First-principles data

sX-LDA gives Sn replacing Al (Sn_Al) in Mg2Al2Se5 (space group P-3m1, trigonal) (1 in every 8 substituted) (remark: doubtful) a total spin moment ms of the cell of 0.500 μB and a max. atomic spin moment ms of 0.122 μB.

DFT (PBEsol) gives Nb replacing Al (Nb_Al) (15-fold site) in Fe3Al2Si3 (space group P-1, triclinic) (1 in every 8 substituted) a total spin moment ms of the cell of 1.934 μB and a max. atomic spin moment ms of 0.280 μB.